Q: What does PBEsol+D3(BJ) give for the (010) surface of Bi3InTe6 (space group Cmc21) (7.6 Å film)?
A: The ionisation energy is 5.0 eV.

Q: What does HSE06 give for Zn substituting for Al (site 2 of 5) in In2Al5As7 (space group Cm) (1 in 15) (remark: doubtful: it includes the strain energy of another functional's geometry)?
A: The substitutional energy is 1.6 eV.

Task: estimate the r²SCAN result for V_Y^0 in YPt6B2 (space group P6/mmm) (54-atom cell).
Answer: average DOS within approximately ±0.4 eV of the Fermi level 0.293 states/eV per atom

Q: What does HSE06 give for a (11-20)-oriented film of ScPdSi (about 11 Å thick (on the ordered crystal's own axes))?
A: The computed energy gap is 0.0 eV.